The recoil ejection of NH4 from the surface of aminated monoclinic HfO2(001), with 3.8 bridging NH2 and 3.8 bridging OH per nm², then modified (added HCl: 5.7 per nm²) (kick along the outward normal to the group NH4 as a whole, which has no covalent bonds to the surface and whose N lies 0.54 Å below the highest atom, 1.06 nm² cell at 0 K) was studied in r2SCAN meta-GGA (remark: not checked against measurements; it's an ion on the surface but leaves neutral, so this includes moving an electron), where its frozen-atom removal energy (to take neutral NH4 far away with every atom frozen) equals 5.59 eV.